At the r2SCAN level, Ga2BP3 (P3m1) (-2.25% biaxial strain in the (0001) plane, other dimensions held) shows a theoretical smallest direct gap of 1.342 eV. According to SCAN+rVV10, ZnNa2SiS2Se2 (Fmm2, No. 42) ((010) in-plane biaxial strain of -1.2%) has a theoretical band-gap energy of 1.54 eV. At the TM level, SnMg2GeO6 (R3, No. 146) (remark: doubtful: the cell isn't fully relaxed) shows a hole effective mass (harmonic mean over directions) of 1.853 m_e. At the PBEsol level, RhIrCoW (I-4m2, No. 119) shows a lowest optical phonon frequency at Γ (imaginary shown as negative) of 142.3 cm^-1. According to r2SCAN, Sc2Li2Se3Te (C2, No. 5) has an electron effective mass of 1.16 m_e. According to PBEsol, In2AlNSb2 (P3m1) has a lowest optical phonon frequency at Γ (imaginary shown as negative) of 27.59 cm^-1. According to PBEsol, Ti8CN (Fm-3m, No. 225) has a bulk modulus K of 164 GPa. At the HSE06 level, PbTi10Si (C2/m, No. 12) shows a theoretical band-gap energy of 0.00 eV. According to MACE-MPA-0 (machine-learned potential), Cd2Al4Ca3 (P-62m, No. 189) has a Voigt–Reuss–Hill shear modulus of 19.61 GPa, a Young's modulus (Voigt–Reuss–Hill average) of 50.34 GPa, a stiffness matrix element C11 of 56.34 GPa, a stiffness matrix element C12 of 24.35 GPa, a stiffness matrix element C13 of 32.29 GPa and a stiffness matrix element C33 of 59.80 GPa. According to r2SCAN+D3(BJ), zinc-blende BeSe has an average volume per atom of 17.0 A^3/atom. At the r2SCAN level, Sn4Cd2Se5Te (P3m1, No. 156) shows an average volume per atom of 26.7 A^3/atom. At the PBEsol level, AgNb2C (R-3m, No. 166) shows a lowest optical phonon frequency at Γ (imaginary shown as negative) of 74.60 cm^-1.